DFT results

Compound; Case; Theory; Remark; Molecular adsorption energy (negative if bound) [eV]
bare platinum(111); bis(cyclopentadienyl)ruthenium adsorbed, 1.07 nm² supercell; RPBE//r2SCAN+rVV10; "not checked against measurements; crowded by its periodic images; its electronic state is in doubt; the adsorbed molecule has a nearly broken bond"; 0.55